Simulation summary

Q: What does optB88-vdW//r2SCAN+rVV10 give for (ethylcyclopentadienyl)(pyrrolyl)ruthenium adsorbed on a full inhibitor layer of (dimethylamino)trimethylsilane (bound by SiMe3(NMe2) + H* → SiC3H9* + C2H7N; 2.8 per nm²) on amorphous SiO2 with 4.1 OH per nm² (1.45 nm² cell) (remark: not checked against measurements; one patch of a glass that a learned potential made; the slab has a lower form)?
A: The molecular adsorption energy (negative if bound) is -0.85 eV.

Task: estimate the transition-state theory on r2SCAN+rVV10 result for the reaction InMe3 → InMe2* + Me* (InMe3 = trimethylindium) at a full inhibitor layer of aniline (bound by aniline → C6H6N* + ½ H2; 4.5 per nm²), less one molecule per cell, on bare TiN(100) (1.78 nm² cell, gas at 10 Pa) (remark: not checked against measurements; its electronic state is in doubt; with estimated vibrations).
Answer: log10 of the prefactor of the reaction from the adsorbed state in s⁻¹ (250 °C) 13.2 and log10 of the rate constant of the reaction from the adsorbed state in s⁻¹ (250 °C) 3.8